First-principles data

With scalar-relativistic r2SCAN, we obtain for a pair of neutral As and Pd atoms in vacuum (lowest-energy state found, μ > 0 for Pd(δ+) polarity) a dipole moment function μ(R) at R = 2.2 Å of 2.08 D. With r2SCAN ΔSCF, we obtain for a Ga atom (with a share of the trapped electrons; neighbours O at 1.83, 1.90 and 1.91 Å; nearest metal In at 2.64 Å; 2.0 Å from the defect) at an O vacancy (charge 0; the missing O was bonded to 3 In and 1 Ga; nearest metals In at 1.3 Å, Ga at 2.0 Å, In at 2.4 Å, In at 2.5 Å and Zn at 3.1 Å) in amorphous In-Ga-Zn oxide (In:Ga:Zn = 1:2:1) (remark: not checked against measurements; a learned potential made the glass) a gallium 2p core-level binding energy minus its mean value in the film without defects of -0.10 eV. Calculations on a B atom (bonded to 3 Cl, and to 3 W of the surface) of intact adsorbed BCl3 on uncovered (110) face of tungsten (surface coverage 0.88 nm⁻²) with r2SCAN+rVV10 (remark: at best metastable, as a reacted form is lower) yield a bonded B–Cl distance of 1.89 Å, a distance from B to the nearest surface W atom of 2.38 Å, a longest B–W(surf) bond length of 2.60 Å and a vertical distance above the highest heavy atom of the adsorbate-free surface of 2.0 Å. Calculations on brittle cleavage along a (111) sheet of Mg solutes occupying Si lattice sites in silicon (Fd-3m, cubic) (Mg areal density 1.95 nm⁻², i.e. 1 per 4 in-plane primitive cells, uncharged cell, interlayer spacing 2.36 Å at the cut) with DFT (r2SCAN) (remark: not checked against measurements; may depend on the slab's thickness; less certain, as the guest may lift the face's reconstruction) yield an E_seg per Mg atom (bulk → relaxed cleavage surface, negative values weaken cohesion) of -2.56 eV, a relative change in relaxed cleavage energy compared with the pristine crystal of -26.4 % and a relaxed W_sep (total for the two surfaces) of 2.23 J/m². Calculations on interstitial Zn in diamond-cubic Ge (Fd-3m) (in its lowest form at each charge) with hybrid DFT (HSE06) yield a relaxation volume for q = +2, E_F at the VBM of 17.0 Å3, a relaxation volume ΔV_rel of the +2 charge state, Fermi energy at the conduction band edge of 33.2 Å3, a formation energy shift per percent of tensile biaxial (001) strain, q = +2, at E_F = E_V of -100 meV/% and a linear coefficient of E_f(ε) for uniaxial stress in the [110] direction, ε > 0 in tension, charge state +2, ε_F at the VBM of -49 meV/%. With DD-RSH-CAM, we obtain for a C-on-O substitution (C_O) in ordered Hf0.5Zr0.5O2 (P-1, triclinic) (ordered alloy, Wyckoff position 2i with 1 Hf, 2 Zr and 1 O neighbors at an average distance of 2.20 Å) a distance between C and its nearest neighbor Zr in the -2 charge state of 2.03 Å and a C displacement from the ideal lattice site, charge state -2 of 0.25 Å. With r2SCAN on r2SCAN+rVV10 geometries, we obtain for a B atom (bonded to 3 F, and to O of the surface) of intact adsorbed BF3 on α-cristobalite SiO2(101) surface with 2.4 OSi(CH3)3 and 2.4 OH groups per nm² (surface coverage 0.61 nm⁻²) (remark: one of several forms of this termination) a Bader charge on B in the ground state of 2.46 e, a Bader charge of B with the core hole (hole charge included) of 2.35 e and a Bader electrons gained by the adsorbate upon core-hole creation (overestimates the charge transfer) of 0.35. With DFT (r2SCAN), we obtain for an O vacancy with an extra NH near the interface between amorphous InGaZnO4 and its amorphous SiO2 overlayer (structural model 2) (0.5 Å from interface 2 on the amorphous InGaZnO4 side) (remark: one site in one model; shallow levels aren't counted; the passivant doesn't stay bonded at the defect) a stable charge state at the VBM of amorphous InGaZnO4 of 1 e and a thermodynamically stable charge state for E_F at the a-InGaZnO4 CBM of 0.00 e. With transition-state theory on optB88-vdW//r2SCAN+rVV10 (no better than guessing on published processes), we obtain for the initial uptake of HfCl4 after the inhibitor butanal (100 Pa; a full layer wherever it stays) on bare Co(0001) versus amorphous SiO2 with 4.1 OH per nm² (precursor at 10 Pa) (remark: r2SCAN+rVV10 missed its lab check on sticking probabilities; first steps on ideal surfaces, not a film's selectivity; one patch of a glass that a learned potential made; the limits are for a further step that takes 1 s or no time; the slab has a lower form; this approach missed its lab check on selectivity; uptake on Co(0001) is rough) a lower limit of the common logarithm of the Co(0001)-to-SiO2 uptake-rate ratio at 150 °C of -40.2, a lower limit of the common logarithm of the Co(0001)-to-SiO2 uptake-rate ratio at 250 °C of -35.9, a lower limit of the common logarithm of the Co(0001)-to-SiO2 uptake-rate ratio at 350 °C of -32.9, an upper bound on log10 of the uptake-rate ratio, Co(0001) to SiO2, at 150 °C of -36.1, an upper bound on log10 of the uptake-rate ratio, Co(0001) to SiO2, at 250 °C of -30.0 and an upper bound on log10 of the uptake-rate ratio, Co(0001) to SiO2, at 350 °C of -25.9. With DFT (r2SCAN), we obtain for an O atom (bonded to 1 In and 2 Ga; 3.31 Å from the defect) at an O vacancy holding two H (charge +2; as one H on metal and a hydroxyl; the missing O was bonded to 3 In and 1 Ga; nearest metals Ga at 1.9 Å, In at 2.3 Å, In at 2.4 Å, In at 2.6 Å and In at 3.5 Å) in a-InGaZnO4 (low density, 5.53 g/cc) (remark: not checked against measurements; a learned potential made the glass; includes a lasting rearrangement of the glass; without the cell's charged background, about 0.2 eV higher per unit of positive charge; with the core hole its sign may differ) an O 1s BE shift (initial state only) vs. mean O BE of the defect-free film of -0.03 eV and an initial-state ΔBE(O 1s) vs. the same atom without the defect of -0.04 eV. Calculations on nickel at the Σ5 (310)[001] symmetric tilt grain boundary in fcc copper (replacing copper 3.3 Å from the grain-boundary plane, one solute atom for every 0.81 nm²) with DFT (r2SCAN) (remark: this method missed its lab check) yield an E_seg relative to a substitutional site in bulk Cu (negative if bound) of 0.00 eV. Calculations on a Ga dangling bond (backed by three N) with Si in place of the Ga near the interface of Si3N4 on the polar faces of GaN (Si3N4/GaN interface 1, gallium-polar (0001) orientation of the GaN, 0.6 Å into the GaN) with TASK (remark: one site in one model; shallow levels aren't counted; the defect moves or rebonds away from this site; a nearby site is lower; its depth differs with its charge) yield an equilibrium trap charge state with the Fermi level at E_v of GaN of 2 e and a stable charge state for the Fermi level at the GaN conduction band minimum of 0.00 e. With r2SCAN+rVV10, we obtain for a shorted capacitor of polar (Pca21) Hf0.5Zr0.5O2 (111) between V-ended VN(111) electrodes (6 cation planes thick, ordered alloy, rock-salt VN strained to fit the film, abrupt single-domain model, polarization counted from cubic fluorite) (remark: this method missed its lab check; the electrode is strained by up to 6.9%; an electrode reconstructed; includes any change in the interface's bonding) a change in the interfacial barrier E_C − E_F on ferroelectric switching (P away from minus toward the electrode) of 0.10 eV, a thick-film-scaled ΔΦ_B for electrons (P away from electrode − P toward electrode) of 0.10 eV and an effective charge-screening length l_eff of 0.014 Å. With r2SCAN-D4//ωB97X-D3(BJ), we obtain for the gas-phase dissociative electron attachment e⁻ + ZnH(NHtBu) → ZnH⁻ + NHtBu (remark: not checked against measurements) a 0 K thermochemical threshold energy of 2.43 eV. With PBEsol ΔSCF on r2SCAN+rVV10 geometries, we obtain for a C atom (in C2H5O; bonded to 3 H and C) of reacted EtOH (split into C2H5O (on Zn) and H (on O)) on hydroxyl-terminated wurtzite ZnO(0001) with bridging OH at a surface density of 5.6 nm⁻² (surface coverage 0.92 nm⁻²) (remark: not checked against measurements; the slab has an unscreened polarization field; other products may be lower) a core-level C 1s binding-energy shift (relative to C bonded to 3 H and C in gaseous EtOH) of -2.54 eV. Calculations on the gas-phase electron-impact dissociative ionization Mo(O)HCl + e⁻ → MoHCl⁺ (rearranged) + O + 2e⁻ with r2SCAN-D4//ωB97X-D3(BJ) (remark: not checked against measurements) yield a 0 K thermochemical threshold energy of 15.06 eV. With r2SCAN with HSE06 band edges + a polaron self-interaction correction, we obtain for a H-on-O substitution (H_O) in B-tantalum pentoxide (C2/c, monoclinic) (Wyckoff position 8f, coordinated by 2 Ta at 1.92 Å on average) (remark: the host's gap is unsure; this method missed its lab check) an E(0/+) - E_VBM of 4.20 eV and an E_CBM - E(0/+) of 0.54 eV. Calculations on the reaction O-H* + HfCl4 → O-HfCl3* + HCl at a full inhibitor layer of ethanol (bound by EtOH + OH* → C2H5O* + H2O; 4.5 per nm²), less one molecule per cell, on hydroxylated monoclinic ZrO2(-111), with 4.5 bridging OH per nm² (1.33 nm² cell, gas at 10 Pa) with transition-state theory on optB88-vdW//r2SCAN+rVV10 (remark: not checked against measurements; from a constrained structure, not a true saddle; the true top may be higher; with estimated vibrations) yield a base-10 logarithm of the per-site net rate in s⁻¹ at 150 °C, assuming no competing reactions of 4.1, a base-10 logarithm of the per-site net rate in s⁻¹ at 250 °C, assuming no competing reactions of 4.1 and a base-10 logarithm of the per-site net rate in s⁻¹ at 350 °C, assuming no competing reactions of 4.1. With r2SCAN-D4//PBE0-D3(BJ), we obtain for the gas-phase reaction Al(CH3CH(CH2)CH3)2(EtCp) → Al(CH3CH(CH2)CH3)(EtCp) + CH3CH(CH2)CH3 (remark: not checked against measurements) a Δ_rH(298 K) of 281.6 kJ mol⁻¹. With DFT (r2SCAN), we obtain for one Rh interstitial in FSG (SiOF) with 7% F (in the +2 charge state, mean over the most stable site of each cell) (remark: this method missed its lab check; the glass is a bond-switching model) a nearest-neighbor distance of Rh of 2.05 Å. With optB88-vdW//rev-vdW-DF2, we obtain for the decomposition of adsorbed Ru(acac)3 to adsorbed Ru(acac)2 and adsorbed acetylacetonate on the ruthenium (0001) surface precovered with 5.0 hydrogen atoms per square nanometer (1.59 nm² cell, acac: acetylacetonate) (remark: the same calculation in rev-vdW-DF2 missed its lab check on clean surfaces' barriers; the search may have missed a lower arrangement of the layer; DFT didn't follow the whole path) an E_TS − E_IS, with the adsorbed reactant as initial state of 0.19 eV. With r2SCAN+rVV10, we obtain for monoclinic (P21/c) Hf0.75Zr0.25O2 with uncompensated vacancies on 4.69% of the O sites (stress-free, one quasi-random Hf24Zr8O61 cell) an effective coordination number of Hf of 6.6, a d_mean(Hf), bond length of 2.126 Å, an effective coordination number of Zr of 5.8, a d_mean(Zr), bond length of 2.129 Å, an effective coordination number of O of 3.4 and a d_mean(O), bond length of 2.128 Å. With PBEsol on r2SCAN geometries, we obtain for the (0001) I2 intrinsic stacking fault in gallium arsenide (P6_3mc, hexagonal) a −eΔφ across the fault, going toward the cation face (φ = electrostatic potential) of 0.003 eV. With DFT (r2SCAN), we obtain for a free-standing 3.96 nm thick (110) film of CuAl2 (I4/mcm) (37 atomic layers, both faces Al-terminated and cut 1.35 Å above the next Al layer, 300 K, current along [001], by projection on atomic spheres) a relative contribution of atomic layer 19 from the top (copper) to the ballistic conductance of 6.0 %. Calculations on the reaction O-[C6H11]* + HfCp(NMe2)3 → O-Hf(C5H5)(NMe2)2* + [C6H11]NMe2 (HfCp(NMe2)3 = (cyclopentadienyl)tris(dimethylamido)hafnium) at a full inhibitor layer of 3-hexyne (bound by hexyne + H* → C6H11*; 2.5 per nm²) on amorphous HfO2 with 6.7 OH per nm² (1.19 nm² cell) with rev-vdW-DF2//r2SCAN+rVV10 (remark: not checked against measurements; a higher saddle may lie on the way; an unconfirmed saddle; one patch of a glass that a learned potential made) yield an apparent barrier (transition state vs. separated reactants) of 1.79 eV and a barrier height measured from the adsorbed state of 2.48 eV. With HSE06 on r2SCAN geometries, we obtain for an O atom (bonded to 1 In, 1 Ga and 2 Zn; to 1 In, 1 Ga and 1 Zn without the defect; 3.08 Å from the defect) at an O vacancy (charge 0; the missing O was bonded to 1 In and 2 Ga; nearest metals Ga at 1.5 Å, Ga at 1.6 Å, In at 2.7 Å, Zn at 3.3 Å and In at 3.5 Å) in amorphous InGaZnO_x (In/Ga/Zn molar ratio 1/3/2) (remark: such values missed their lab check; a learned potential made the glass) a ¹⁷O NMR quadrupolar coupling parameter C_Q of -3.04 MHz. With transition-state theory on r2SCAN+rVV10, we obtain for the reaction Al-O + H2S → Al-SH + H-O of one molecule with one Al-O bond in Al2O3 glass (one typical bond, r = 1.75 Å, θ(Al–O–Al) = 123°/132° to it, nearest neighbors of attacked Al: 4 O, of leaving O: 3 Al) (remark: not checked against measurements; a learned potential made the glass; other bonds change too; includes the molecule's move from another atom, where it may react more easily; the attacked bond doesn't fully break; no tunnelling or back reaction) a lg A at 25 °C (prefactor A in s⁻¹, incl. ZPVE contribution) of 13.0, a lg A at 400 °C (prefactor A in s⁻¹, incl. ZPVE contribution) of 13.1 and a lg A at 900 °C (prefactor A in s⁻¹, incl. ZPVE contribution) of 13.2. Calculations on wurtzite AlN with 16.7% Lu on the cation sublattice ((0001) film, biaxial strain ε = +2%, one Al40Lu8N48 quasirandom cell, no domain walls) with DFT (LDA) (remark: not checked against measurements) yield an e33 of 2.57 C m⁻², an e31 of -0.70 C m⁻², an e15 of -0.21 C m⁻² and a clamped-film piezoelectric coefficient e31,f of -2.05 C m⁻². Calculations on a Ga atom (neighbours O at 1.82, 1.82 and 1.84 Å; H at 1.61 Å; nearest metal Ga at 2.85 Å; 1.61 Å from the defect) at an O vacancy holding one H (charge +1; as H on metal; the missing O was bonded to 1 In and 2 Ga; nearest metals Ga at 1.8 Å, Ga at 2.2 Å, In at 2.3 Å, In at 3.2 Å and Ga at 3.2 Å) in amorphous indium-gallium oxide (3:1 In:Ga) with HSE06 ΔSCF on r2SCAN geometries (remark: not checked against measurements; a learned potential made the glass; without the cell's charged background, about 0.2 eV higher per unit of positive charge) yield a gallium 2p core-level binding energy minus its mean value in the film without defects of 0.48 eV. Calculations on gaseous NiHBr with ωB97M(2)//PBE0-D3(BJ) (remark: the program warned about an electronic state) yield an energy of the BS singlet above the triplet of 22.5 kJ mol⁻¹. With DFT (r2SCAN), we obtain for the H-Ge pair (H_i–Ge_Si) in beta-silicon nitride (charge +1, C1 symmetry, local vibrational mode: the 2nd highest of 4, a bend or wag of H across its bond to N) a harm. freq. of 1403 cm-1 and a harmonic vibrational frequency with one ¹⁴N atom 1.07 Å from the defect's H replaced by ¹⁵N of 1401 cm-1. Calculations on Mg–I bond cleavage on electron attachment to gas-phase MgI giving I⁻ and neutral Mg with B2GP-PLYP-D3(BJ)//ωB97X-D3(BJ) (remark: not checked against measurements) yield a 0 K thermochemical threshold energy of -0.93 eV.